Calculated properties

## Cd2ZnSeTe2 (space group Imm2, #44), [010], [001] shear strain component = +6.75%
PBE results
average electron effective mass: 0.06 mₑ

## CsCdIBr2 (space group P4/mmm, #123)
r2SCAN+D3(BJ) results
average electron effective mass: 0.16 mₑ

## Li2SnF6 (space group P-31m)
PBEsol results
average electron effective mass: 0.79 mₑ

## ordered Ga1.5Al0.5O3 (space group Cm, #8), [010] axis strained uniaxially by +0.8%
PBE results
average electron effective mass: 0.26 mₑ

## GaVC2 (space group P6_3mc, #186)
PBE results
average electron effective mass: 0.80 mₑ

## ordered Sn0.2Si0.8C (space group P3m1, #156)
GLLB-SC results
average electron effective mass: 0.36 mₑ

## Ge3Sn3N8 (space group R3)
PBEsol results
average electron effective mass: 0.13 mₑ

## ordered Mg0.625Zn0.375S0.125Se0.875 (space group R3m, #160)
vdW-DF-cx results
average electron effective mass: 0.16 mₑ

## YScTi2O7 (space group C2, #5), uniaxial strain ∥ [100]: +2%, transverse dimensions constant
PBEsol results
remark: doubtful
average electron effective mass: 3.21 mₑ

## Ca2H3PO6 (space group P-62m, #189)
r2SCAN+D3(BJ)-ATM results
average electron effective mass: 0.58 mₑ

## MoCrO6 (space group Amm2, #38), +1.5% equibiaxial strain in (001), other strain components zero
PBEsol results
average electron effective mass: 1.00 mₑ

## GaSe, sheet
PW91 results
average electron effective mass: 0.16 mₑ